DFT results

ZnAl2Se4(100) [I-4] with a GaP(100) [F-43m] overlayer
functional: r²SCAN+rVV10 with HSE06 band edges
valence offset (film less substrate): 0.60 eV
conduction offset (film less substrate): -0.42 eV

I-42d CdSiAs2(110) on Fmmm Cs2P3(001)
functional: r²SCAN+rVV10 with HSE06 band edges
valence offset (film less substrate): -0.96 eV
conduction offset (film less substrate): -0.90 eV

ZrO2(111) [Fm-3m] with a LaSeF(0001) [P6_3/mmc] overlayer
functional: r²SCAN+rVV10 with HSE06 band edges
valence offset (film less substrate): 2.90 eV
conduction offset (film less substrate): 0.36 eV

I-42d CuGaS2(103) on I-42d CuAlS2(103), fit 4
functional: r²SCAN+rVV10
remark: not checked against measurements
valence offset (film less substrate): 0.18 eV
conduction offset (film less substrate): -0.78 eV